Simulation summary

Calculations on Nb4Co3Ni3Al2 (Pm) with optB88-vdW (remark: doubtful: it includes the strain energy of another functional's geometry) yield a formation energy of -0.33 eV/atom. With HISS, we obtain for the (11-20) surface of InGaAl3Sb5 (R3m) (6.6 Å film) a computed band gap of 0.75 eV. Calculations on the (001) surface of RuAl2 (I4/mmm) (16.8 Å film) with mTASK yield a work function of 2.16 eV. Calculations on a neutral Au-site vacancy (VAu) in Cs2Au2SnS4 (Fddd) (36-atom cell, from the pure elements) with DFT (PBEsol) (remark: doubtful: it relaxed to a cell whose proportions differ from the given one's by over 8%) yield a formation energy of 1.55 eV. Calculations on Mo-site Cd (CdMo) in β-molybdenum digermanide (I4/mmm) (1 in 9) with DFT (PBEsol) yield a density of states within about 0.4 eV of the Fermi level of 0.277 states/eV per atom. Calculations on tetragonal sodium tetrathioantimonate with hybrid DFT (HSE06) yield a formation energy of -0.87 eV/atom. With DFT (PBEsol), we obtain for the (11-20) surface of Sc2SiS (R-3m) (3.7 Å film) a computed band gap of 0.17 eV. Calculations on CrPt2Ni (P4/mmm) with DFT (PBEsol) yield a density of states within about 0.4 eV of the Fermi level of 1.156 states/eV per atom, a spin polarisation near the Fermi level of 62.78 % and a largest spin moment on one atom of 2.521 μB. Calculations on α-Ta2C (P-3m1) with MS-B86bl yield a density of states within about 0.4 eV of the Fermi level of 0.272 states/eV per atom. With DFT (PBEsol), we obtain for Ti2Ta3NbMn6 (I4mm) (remark: doubtful) a magnetic moment of 0.05 μB/atom. With DFT (r2SCAN), we obtain for the (010) surface of RuSbAs (P2_1/c) (6.4 Å film) an ionization potential of 4.97 eV. With hybrid DFT (HSE06), we obtain for Ru-site Co (CoRu) in YRu2Ga2B (P4/mmm) (1 in 8) a substitution energy of 1.11 eV. With DFT-LDA, we obtain for a (100) film of CaScTaIr2 (about 9 Å thick, with Cu for the outermost Ir) a computed band gap of 0.00 eV. Calculations on a 2D sheet of YZnPS (R-3m) (1 layer) with rVV10 yield a hole mass (harmonic mean over directions) of 0.211 m_e. With hybrid DFT (HSE06), we obtain for a neutral As-site vacancy (VAs) (site 3 of 4) in In2AlAs2Sb (P1) (24-atom cell) a computed gap between filled and empty levels of 0.000 eV. With DFT (r2SCAN), we obtain for Ta3Nb5Co8 (Cm) a formation energy of -0.09 eV/atom. Calculations on Ti2VC (P6_3/mmc) with DFT (r2SCAN) (remark: doubtful: the cell's symmetry or starting geometry may have kept it from a lower structure) yield a density of states within about 0.4 eV of the Fermi level of 0.950 states/eV per atom. With PET-OMat-S (machine-learned potential), we obtain for Pd3Au2AgSn6 (C2/m) (remark: without LO-TO splitting) a highest zone-center phonon of 180 cm-1. With hybrid DFT (HSE06), we obtain for N-site P (PN) (site 3 of 8) in Ta2WMo5N8 (P3m1) (12.5% P) a density of states within about 0.4 eV of the Fermi level of 0.310 states/eV per atom. With DFT (PBEsol), we obtain for Pt-site Au (AuPt) in A15 Mo3Pt (1 in 8) a substitution energy of 1.01 eV. Calculations on the (010) surface of Ta2NbW3 (Cmmm) (13.6 Å film) with DFT (PBEsol) yield a work function of 4.77 eV. Calculations on the (010) surface of Mg2CdS3 (Fdd2) (12.1 Å film) with hybrid DFT (HSE06) yield a computed band gap of 3.68 eV. With PET-OMat-S (machine-learned potential), we obtain for Y2Co2Zn (Immm) (remark: without LO-TO splitting) a highest zone-center phonon of 209 cm-1. With DFT (r2SCAN), we obtain for a neutral S vacancy in FrAg3S2 (P-3m1) (36-atom cell, from the pure elements) a formation energy of 2.35 eV.